Simulation summary

Formula & Space group & Case & Functional & Remark & Result \\
\hline
AsCu₃Te₄ & I4̄2m, No. 121 & Bi_As defect, on 1 of 4 sublattice sites & r2SCAN+SOC & doubtful: it includes the strain energy of another functional's geometry & substitution energy -0.04 eV \\
Zr3TiNb3N8 & R-3m & - & DFT-PBEsol & - & density of states within about 0.4 eV of the Fermi level 0.361 states/eV per atom \\